VASP (PBEsol with hybrid band edges) run on (Sb, S)-codoped ZnTe (10^17 and 10^17.5 cm⁻³, respectively) grown at 900 °C and an anion share of 0.1 (remark: in holes, at the solubility limit) finished: log10 of the doping limit per cubic centimeter = 18.06
Our DFT code (r2SCAN) run on niobium-doped WS2 with a dopant concentration of 10^19.6 cm⁻³, grown at 600 °C and anion share 0.6 (remark: in holes, at the solubility limit) finished: log10 of the doping limit per cubic centimeter = 20.33
VASP (PBEsol with hybrid band edges) run on Si with 5% Ge, doped with 10^15.4 cm⁻³ B, grown at 700 °C (remark: in holes, at the solubility limit) finished: log10 of the doping limit per cubic centimeter = 18.76
Our DFT code (r2SCAN) run on beryllium-doped GaAs with a dopant concentration of 10^18.5 cm⁻³, grown at 850 °C and anion share 0.75 (remark: in holes, at the solubility limit) finished: log10 of the doping limit per cubic centimeter = 20.52
VASP (PBEsol with hybrid band edges) run on 10^20.04 cm⁻³ B-doped silicon grown at a temperature of 1200 °C (remark: in holes, at the solubility limit) finished: log10 of the doping limit per cubic centimeter = 19.95
VASP (PBEsol with hybrid band edges) run on Ge, doped with 10^19.95 cm⁻³ Ga and 10^19.3 cm⁻³ As, grown at 650 °C (remark: in holes, at the solubility limit) finished: log10 of the doping limit per cubic centimeter = 20.44
Our DFT code (r2SCAN) run on lithium-doped ZnSe with a dopant concentration of 10^17 cm⁻³, grown at 700 °C and anion share 1 (remark: in holes, at the solubility limit) finished: log10 of the doping limit per cubic centimeter = 19.69
VASP (PBEsol) run on silicon grown at 1200 °C under a hydrogen partial pressure of 10^−6 bar with boron and tin concentrations of 10^17.5 and 10^20 cm⁻³ respectively (remark: in holes, at the solubility limit) finished: log10 of the doping limit per cubic centimeter = 20.24
VASP (PBEsol with hybrid band edges) run on antimony-doped MoTe2 with a dopant concentration of 10^20.1 cm⁻³, grown at 800 °C and anion share 0 (remark: in holes, at the solubility limit) finished: log10 of the doping limit per cubic centimeter = 18.19
Our DFT code (r2SCAN) run on 675 °C-annealed MoSe2 with a MoS2 content of 40% and tantalum doping of 10^20.7 cm⁻³ (growth conditions: 1100 °C, anion share 0.3, 10^−4 bar hydrogen) (remark: hydrogen from H2 or its compound with the anion, whichever gives it the lower chemical potential; in holes, at the solubility limit) finished: log10 of the doping limit per cubic centimeter = 20.95
VASP (PBEsol) run on crystal of GaSb with germanium doping of 10^19.7 per cm³, thermally annealed at 375 °C following 550 °C growth at anion share 0.5 under hydrogen at 10^−2.5 bar (remark: in holes, at the solubility limit) finished: log10 of the doping limit per cubic centimeter = 20.47
VASP (PBEsol with hybrid band edges) run on beryllium-doped BP with a dopant concentration of 10^19.1 cm⁻³, grown at 1100 °C and anion share 0.45 (remark: in holes, at the solubility limit) finished: log10 of the doping limit per cubic centimeter = 18.71
HSE06 defect energies in mass action run on cadmium-doped GaSe with a dopant concentration of 10^17.1 cm⁻³, grown at 700 °C and anion share 1 (remark: in holes, at the solubility limit) finished: log10 of the doping limit per cubic centimeter = 15.49
Our DFT code (r2SCAN) run on GaSb, doped with 10^20.38 cm⁻³ Si, grown at 520 °C with anion share 0 (remark: in holes, at the solubility limit) finished: log10 of the doping limit per cubic centimeter = 20.34
Our DFT code (r2SCAN) run on tantalum-doped WSe2 with a dopant concentration of 10^20.6 cm⁻³, grown at 950 °C and anion share 0.9 (remark: in holes, at the solubility limit) finished: log10 of the doping limit per cubic centimeter = 20.67
Our DFT code (r2SCAN) run on zinc-doped GaP with a dopant concentration of 10^17.24 cm⁻³, grown at 650 °C and anion share 0.5 (remark: in holes, at the solubility limit) finished: log10 of the doping limit per cubic centimeter = 19.69
VASP (PBEsol with hybrid band edges) run on crystal of SnSe with lithium doping of 10^19 per cm³, thermally annealed at 275 °C following 450 °C growth at anion share 1 under hydrogen at 10^−2.5 bar (remark: in holes, at the solubility limit) finished: log10 of the doping limit per cubic centimeter = 19.62
VASP (PBEsol with hybrid band edges) run on Ga-doped 4H-SiC (10^17.4 cm⁻³) grown at 1600 °C with an anion share of 1 (remark: in holes, at the solubility limit) finished: log10 of the doping limit per cubic centimeter = 15.26
HSE06 defect energies in mass action run on WSe2 with a MoSe2 content of 15% and niobium doping of 10^20.67 cm⁻³, for a growth temperature of 1075 °C and an anion share of 0.84 (remark: in holes, at the solubility limit) finished: log10 of the doping limit per cubic centimeter = 20.70
VASP (PBEsol with hybrid band edges) run on 400 °C-annealed InAs with a GaAs content of 47% and zinc doping of 10^18.5 cm⁻³ (growth conditions: 600 °C, anion share 0.6, 10^−1 bar hydrogen) (remark: in holes, at the solubility limit) finished: log10 of the doping limit per cubic centimeter = 19.46
VASP (PBEsol with hybrid band edges) run on sodium-doped SnS with a dopant concentration of 10^19.5 cm⁻³, grown at 650 °C and anion share 1 (remark: in holes, at the solubility limit) finished: log10 of the doping limit per cubic centimeter = 20.48
Our DFT code (r2SCAN) run on Cu2O, doped with 10^15 cm⁻³ N, grown at 950 °C with anion share 1 (remark: in holes, at the solubility limit) finished: log10 of the doping limit per cubic centimeter = 20.35
Our DFT code (r2SCAN) run on GaAs with 50% GaP, doped with 10^18.95 cm⁻³ Be, grown at 1000 °C with anion share 0.45 (remark: in holes, at the solubility limit) finished: log10 of the doping limit per cubic centimeter = 20.54
Our DFT code (r2SCAN) run on arsenic-doped ZnTe with a dopant concentration of 10^17.8 cm⁻³, grown at 1000 °C and anion share 0.2 (remark: in holes, at the solubility limit) finished: log10 of the doping limit per cubic centimeter = 20.50